compound	space group	functional	remark	ΔE_mix vs. Pa-3 AlAs and Pa-3 AlSb [meV per atom]
Al8Sb5As3	R3	DFT (LDA)	doubtful: it includes the strain energy of another functional's geometry	24.77
ordered AlSb0.25As0.75	P21	DFT-HSE06	doubtful: it includes the strain energy of another functional's geometry	20.86